Computed values

Within DFT (LDA), PbSi2 (C2/m) (on the lattice of SnSi2) is found to have a Fermi-level density of states of 0.074 states/eV per atom.
O6Pb2RuTi (Fm-3m) (at the lattice parameters of Ba2TiRuO6) was studied in DFT-PBE, where its Fermi-level density of states equals 0.261 states/eV per atom, its spin polarization around the Fermi energy equals -99.85 % and its maximum atom-resolved spin moment equals 1.076 Bohr magnetons.
Within DFT-PBEsol, TiNbO4 (I-4m2) is found to have a Fermi-level density of states of 0.583 states/eV per atom, a spin polarization around the Fermi energy of 65.85 % and a maximum atom-resolved spin moment of 0.401 Bohr magnetons.
Within revPBE, Y6SiC2Pb (P4/mmm) is found to have a Fermi-level density of states of 0.427 states/eV per atom.
Pb2Y (P6/mmm) was studied in revTPSS (remark: doubtful), where its Fermi-level density of states equals 0.593 states/eV per atom.
Within DFT-PBE, AsAuNSc (R3m) (at a pressure of 3 GPa) is found to have a Fermi-level density of states of 0.555 states/eV per atom and an average Fermi velocity of 5.220 10⁵ m/s.
NbSi6Ta2 (C222) (at a pressure of 5 GPa) was studied in DFT-PBEsol, where its Fermi-level density of states equals 0.353 states/eV per atom.
HfMoP2 (Imm2) (-3.6% uniaxial strain along [100]) was studied in WC, where its Fermi-level density of states equals 0.174 states/eV per atom and its average Fermi velocity equals 3.223 10⁵ m/s.